formula; symmetry; system; theory; result
Pd3NiFe4B8; Cm; -; GGA-PBE; "average distance from Ni to its 7 nearest neighbors 2.304 angstrom; average distance from Pd to its 7 nearest neighbors 2.340 angstrom"
NbTl3Se4; I-43m; Ti incorporated on the Nb sublattice, 1 in 4; GGA-PBE; "unit cell dimension a 7.988 angstrom; average distance from the impurity site to the 4 nearest atoms 2.413 angstrom; atomic volume change ΔΩ/Ω0 -1.973 %"
CdGeSe3; R3m; 2D sheet, 1 layer; GGA-PBE; density of states within about 0.2 eV of the Fermi energy 0.528 states/eV per atom
NaInSe2; R-3m; (11-20) surface, 4.0 Å film; DFT-LDA; ionization energy 5.85 eV